{"compound": "Zr3N2", "space_group": "C2/m", "system": "Ti substituting for Zr (site 1 of 2), 1 in 21", "method": "r²SCAN+SOC", "near-Fermi-level density of states (DOS, window half-width ≈ 0.4 eV) [states/eV per atom]": 0.447}
{"compound": "rhombohedral Co3Cu5", "space_group": "R-3m, No. 166", "method": "DFT (PBEsol)", "near-Fermi-level density of states (DOS, window half-width ≈ 0.4 eV) [states/eV per atom]": 0.831, "spin polarization near E_F [%]": -58.01, "highest spin moment of any atom [Bohr magnetons]": 1.639}
{"compound": "trigonal CrFe3Sb4", "space_group": "P-3m1, No. 164", "method": "WC", "near-Fermi-level density of states (DOS, window half-width ≈ 0.4 eV) [states/eV per atom]": 1.138, "spin polarization near E_F [%]": -43.98, "highest spin moment of any atom [Bohr magnetons]": 3.250}
{"compound": "TiSi2", "space_group": "P3212", "system": "Mo substituting for Si, 1 in 18", "method": "r²SCAN+D3(BJ)-ATM+SOC", "near-Fermi-level density of states (DOS, window half-width ≈ 0.4 eV) [states/eV per atom]": 0.448}
{"compound": "Nb2VAu2", "space_group": "I4/mmm", "method": "r²SCAN+SOC", "near-Fermi-level density of states (DOS, window half-width ≈ 0.4 eV) [states/eV per atom]": 0.705}
{"compound": "tetragonal CaCo2SiP", "space_group": "I4mm, No. 107", "system": "Ru incorporated on the Co sublattice (RuCo), 1 in every 10 substituted", "method": "DFT (PBEsol)", "near-Fermi-level density of states (DOS, window half-width ≈ 0.4 eV) [states/eV per atom]": 0.578}
{"compound": "rhombohedral YScPd4Sn2", "space_group": "R-3m, No. 166", "system": "In incorporated on the Sn sublattice (InSn), 1 in every 8 substituted", "method": "DFT (PBEsol)", "near-Fermi-level density of states (DOS, window half-width ≈ 0.4 eV) [states/eV per atom]": 0.491}
{"compound": "hexagonal W2Ru3Ir3", "space_group": "P-6m2, No. 187", "system": "neutral vacancy on the Ir sublattice (VIr), supercell of 24 atoms", "method": "DFT (PBEsol)", "near-Fermi-level density of states (DOS, window half-width ≈ 0.4 eV) [states/eV per atom]": 0.692}
{"compound": "rhombohedral Hf6Zn5CoN2", "space_group": "R-3m, No. 166", "system": "long dopant–dopant distance", "method": "hybrid DFT (HSE06)", "near-Fermi-level density of states (DOS, window half-width ≈ 0.4 eV) [states/eV per atom]": 0.409}
{"compound": "rhombohedral Y2Pd6Si", "space_group": "R-3m, No. 166", "method": "DFT (r2SCAN)", "near-Fermi-level density of states (DOS, window half-width ≈ 0.4 eV) [states/eV per atom]": 0.354}
{"compound": "MnP-type PdSi", "space_group": "Pnma", "system": "In substituting for Pd, 1 in 16", "method": "hybrid DFT (HSE06)", "near-Fermi-level density of states (DOS, window half-width ≈ 0.4 eV) [states/eV per atom]": 0.260}
{"compound": "rhombohedral In6GaN2As5", "space_group": "R3m, No. 160", "method": "hybrid DFT (HSE06)", "near-Fermi-level density of states (DOS, window half-width ≈ 0.4 eV) [states/eV per atom]": 0.070}
{"compound": "Ta3WS7Se", "space_group": "Cm", "system": "neutral S interstitial, 36-atom cell", "method": "rVV10", "near-Fermi-level density of states (DOS, window half-width ≈ 0.4 eV) [states/eV per atom]": 0.513}
{"compound": "B2 TiRu", "space_group": "Pm-3m, No. 221", "system": "Fe incorporated on the Ti sublattice (FeTi), 1 in every 16 substituted", "method": "DFT (r2SCAN)", "near-Fermi-level density of states (DOS, window half-width ≈ 0.4 eV) [states/eV per atom]": 0.265, "spin polarization near E_F [%]": 3.21, "total magnetization of the cell [Bohr magnetons]": 4.546, "highest spin moment of any atom [Bohr magnetons]": 3.521}
{"compound": "beta1-Cu3Al", "system": "Pd incorporated on the Al sublattice (PdAl), x_Pd = 25%", "method": "TM", "near-Fermi-level density of states (DOS, window half-width ≈ 0.4 eV) [states/eV per atom]": 0.312}
{"compound": "tetragonal NbIr4Al5", "space_group": "P4/mmm, No. 123", "system": "Sn incorporated on the Al sublattice (SnAl) (site 3 of 3), 1 in every 20 substituted", "method": "DFT (r2SCAN)", "near-Fermi-level density of states (DOS, window half-width ≈ 0.4 eV) [states/eV per atom]": 0.294}
{"compound": "cubic Cu3Ga", "space_group": "Pm-3m, No. 221", "method": "hybrid DFT (HSE06)", "near-Fermi-level density of states (DOS, window half-width ≈ 0.4 eV) [states/eV per atom]": 0.236}
{"compound": "monoclinic Ca5In2", "space_group": "C2/c, No. 15", "system": "Zn incorporated on the In sublattice (ZnIn), 1 in every 8 substituted", "method": "DFT-LDA", "near-Fermi-level density of states (DOS, window half-width ≈ 0.4 eV) [states/eV per atom]": 0.729}
{"compound": "TiMo3Se3Te5", "space_group": "P1", "method": "r²SCAN+rVV10", "near-Fermi-level density of states (DOS, window half-width ≈ 0.4 eV) [states/eV per atom]": 0.421}
{"compound": "trigonal Hf2NbSe2Te4", "space_group": "P3m1, No. 156", "system": "neutral vacancy on the Te sublattice (VTe) (site 4 of 4), supercell of 36 atoms", "method": "optB88-vdW", "near-Fermi-level density of states (DOS, window half-width ≈ 0.4 eV) [states/eV per atom]": 0.467}
{"compound": "tetragonal Y4P3Se", "space_group": "I4/mmm, No. 139", "system": "neutral P self-interstitial (P(i)), supercell of 32 atoms", "method": "hybrid DFT (HSE06)", "near-Fermi-level density of states (DOS, window half-width ≈ 0.4 eV) [states/eV per atom]": 0.210}
{"compound": "monoclinic Y6ZnTe3S2", "space_group": "C2/m, No. 12", "method": "r²SCAN+rVV10+SOC", "near-Fermi-level density of states (DOS, window half-width ≈ 0.4 eV) [states/eV per atom]": 0.393}
{"compound": "VCoPtPd", "space_group": "I-4m2", "system": "neutral Pt-on-Pd antisite, 32-atom cell", "method": "DFT (r2SCAN)", "remark": "doubtful", "near-Fermi-level density of states (DOS, window half-width ≈ 0.4 eV) [states/eV per atom]": 0.669, "spin polarization near E_F [%]": -53.92, "total magnetization of the cell [Bohr magnetons]": 2.353, "highest spin moment of any atom [Bohr magnetons]": 1.881}
{"compound": "NiSi", "space_group": "Pmmn", "method": "hybrid DFT (HSE06)", "near-Fermi-level density of states (DOS, window half-width ≈ 0.4 eV) [states/eV per atom]": 0.204}